Computed values

Formula	Space group	Method	Result
Ca$_{3}$Mg$_{2}$Zn$_{2}$ intermetallic	C2/m, no. 12	r²SCAN	mean atoms-in-molecules (AIM) charge on Ca 1.24 e; mean atoms-in-molecules (AIM) charge on Mg -0.10 e; mean atoms-in-molecules (AIM) charge on Zn -1.77 e
C$_{7}$H$_{4}$N$_{2}$F$_{2}$	P$\bar{1}$, no. 2	r2SCAN+rVV10	mean atoms-in-molecules (AIM) charge on C 0.48 e; mean atoms-in-molecules (AIM) charge on H 0.14 e; mean atoms-in-molecules (AIM) charge on N -1.27 e; mean atoms-in-molecules (AIM) charge on F -0.68 e
palladium vanadium selenide PdVSe$_{5}$	Cmcm, no. 63	r2SCAN+rVV10	mean atoms-in-molecules (AIM) charge on Pd 0.21 e; mean atoms-in-molecules (AIM) charge on V 1.42 e; mean atoms-in-molecules (AIM) charge on Se -0.33 e
Ca3Co4Si4	I-43m	r²SCAN	mean atoms-in-molecules (AIM) charge on Ca 1.35 e; mean atoms-in-molecules (AIM) charge on Co -0.69 e; mean atoms-in-molecules (AIM) charge on Si -0.33 e
NiNbSrAs2	I-4m2	r²SCAN	mean atoms-in-molecules (AIM) charge on Sr 1.45 e; mean atoms-in-molecules (AIM) charge on Nb 1.18 e; mean atoms-in-molecules (AIM) charge on Ni -0.18 e; mean atoms-in-molecules (AIM) charge on As -1.22 e
barium aluminum ruthenium oxide Ba$_{20}$Al$_{5}$Ru$_{7}$O$_{44}$	Pm, no. 6	r²SCAN	mean atoms-in-molecules (AIM) charge on Ba 1.59 e; mean atoms-in-molecules (AIM) charge on Al 2.55 e; mean atoms-in-molecules (AIM) charge on Ru 1.95 e; mean atoms-in-molecules (AIM) charge on O -1.32 e
C$_{6}$H$_{14}$ClNO	P2$_{1}$, no. 4	r2SCAN+rVV10	mean atoms-in-molecules (AIM) charge on C 0.26 e; mean atoms-in-molecules (AIM) charge on H 0.10 e; mean atoms-in-molecules (AIM) charge on O -1.13 e; mean atoms-in-molecules (AIM) charge on N -1.13 e; mean atoms-in-molecules (AIM) charge on Cl -0.77 e
C$_{5}$H$_{5}$CuIN$_{3}$O$_{2}$	P2$_{1}$/c, no. 14	r2SCAN+rVV10	mean atoms-in-molecules (AIM) charge on Cu 0.45 e; mean atoms-in-molecules (AIM) charge on C 0.40 e; mean atoms-in-molecules (AIM) charge on O -0.52 e; mean atoms-in-molecules (AIM) charge on N -0.76 e; mean atoms-in-molecules (AIM) charge on H 0.26 e; mean atoms-in-molecules (AIM) charge on I -0.44 e
yttrium iridium platinum carbide Y$_{2}$IrPtC	P4/mmm, no. 123	r²SCAN	mean atoms-in-molecules (AIM) charge on Y 1.84 e; mean atoms-in-molecules (AIM) charge on Ir -0.60 e; mean atoms-in-molecules (AIM) charge on Pt -1.65 e; mean atoms-in-molecules (AIM) charge on C -1.44 e
Pt3CuBe2	P4/mmm	r²SCAN	mean atoms-in-molecules (AIM) charge on Pt -1.21 e; mean atoms-in-molecules (AIM) charge on Cu 0.36 e; mean atoms-in-molecules (AIM) charge on Be 1.64 e
iron gallium germanide Fe$_{6}$GaGe	P4/mmm, no. 123	r²SCAN	mean atoms-in-molecules (AIM) charge on Fe 0.09 e; mean atoms-in-molecules (AIM) charge on Ga -0.11 e; mean atoms-in-molecules (AIM) charge on Ge -0.44 e
CaAuGa intermetallic	Pnma, no. 62	r²SCAN	mean atoms-in-molecules (AIM) charge on Ca 1.41 e; mean atoms-in-molecules (AIM) charge on Au -1.42 e; mean atoms-in-molecules (AIM) charge on Ga 0.01 e
vanadium chromium aluminum carbide V$_{2}$Cr$_{4}$Al$_{3}$C$_{3}$	C2/c, no. 15	r²SCAN	mean atoms-in-molecules (AIM) charge on V 1.06 e; mean atoms-in-molecules (AIM) charge on Cr 0.58 e; mean atoms-in-molecules (AIM) charge on Al 0.12 e; mean atoms-in-molecules (AIM) charge on C -1.60 e
Rh$_{2}$CuSn$_{4}$ intermetallic	R$\bar{3}$m, no. 166	r²SCAN	mean atoms-in-molecules (AIM) charge on Rh -0.92 e; mean atoms-in-molecules (AIM) charge on Cu -0.14 e; mean atoms-in-molecules (AIM) charge on Sn 0.49 e
yttrium iron cobalt silicide Y$_{2}$FeCoSi$_{2}$	P$\bar{4}$m2, no. 115	r²SCAN	mean atoms-in-molecules (AIM) charge on Y 1.54 e; mean atoms-in-molecules (AIM) charge on Fe -0.44 e; mean atoms-in-molecules (AIM) charge on Co -0.60 e; mean atoms-in-molecules (AIM) charge on Si -1.01 e
NiAu$_{2}$Zn$_{4}$ intermetallic	I4/mmm, no. 139	r²SCAN	mean atoms-in-molecules (AIM) charge on Ni -0.38 e; mean atoms-in-molecules (AIM) charge on Au -0.60 e; mean atoms-in-molecules (AIM) charge on Zn 0.40 e